crystal	symmetry	theory	result
orthorhombic Ga$_5$Co$_6$Nb	Cmmm	r2SCAN meta-GGA	states at the Fermi level 0.33 per eV per atom
monoclinic RhCs$_3$Cl$_6$	C2/m	r2SCAN+rVV10 shifted to the HSE06 gap	onset of direct absorption at 1 per μm 3.75 eV; calculated onset above band gap 0.13 eV; onset of direct absorption at 10 per μm 5.01 eV; direct absorption at 589 nm 0.00 per μm; efficiency of an ideal solar cell 0.5 μm thick by direct absorption 0.4 %
rhombohedral C$_{18}$H$_{48}$GeSi$_4$	R3	r2SCAN+rVV10	band centre from the valence band top (filled shells, C 2p) -3.95 eV; electrons per atom (filled shells, H 1s) 0.7; band centre from the valence band top (filled shells, H 1s) -4.98 eV
tetragonal Ga$_2$Sc$_5$Te	I4/mcm	r2SCAN meta-GGA	formation energy -0.73 eV/atom